According to DFT-HSE06, a pair made of a zirconium dopant on a silicon site and a sulfur dopant on an oxygen site in quartz (SiO₂) in P3₂21 (q = +1, S = 1/2, approximately C1 symmetry) has a total oxygen spin population of 0.13 electrons, a total sulfur spin population of 0.87 electrons, a total silicon spin population of 0.01 electrons and a total zirconium spin population of -0.01 electrons. According to PBE0-D4//rev-vdW-DF2, solid Ti(C13H21)(C7H7) (C13H21 has SMILES CC(C)(C)c1cc[c-](C(C)(C)C)c1, C7H7 has SMILES C1=CC=C[CH-]C=C1) (molecular solid in P21/c, primitive cell of 4 formula units, assumed to pack like the corresponding zirconium compound) (remark: the same calculation in rev-vdW-DF2 missed its lab check on differences between like compounds) has an E_sub (no ZPE or thermal corrections) of 99.7 kJ/mol, a subl. enthalpy (298 K, ΔE_static − 2RT approximation) of 94.7 kJ/mol and a D4 London dispersion contribution to the sublimation energy (no vibrations) of 115.5 kJ/mol. At the rev-vdW-DF2 level, decomposition of Si₂H₆* to SiH₃SiH₂* + H* on Ru/Si-terminated RuSi(110) in the CsCl structure type, preloaded with 14.4 Si/nm² (simulation cell of 0.97 nm² in the surface plane) (remark: this method missed its lab check on clean surfaces' barriers; the surface itself rearranges) shows an E_TS − E(separately adsorbed products) of 1.13 eV. At the HISS + one-dimensional multiphonon theory with HSE06 coupling level, a pair made of a germanium dopant on a silicon site and a germanium dopant on a silicon site in beta-Si₃N₄ (spin-polarized, total moment 1 μB at charge state -1 and 0 μB at charge state -2, not the lowest-energy structure but a metastable one at charge state -1) (remark: it has rearranged away from the named sites; one charge is never the lowest (negative U); such values missed their lab check badly, and real capture can be far faster) shows a direct multiphonon-emission cross section for conduction-band electron capture at 300 K, q = -1 of 8.6e-20 cm².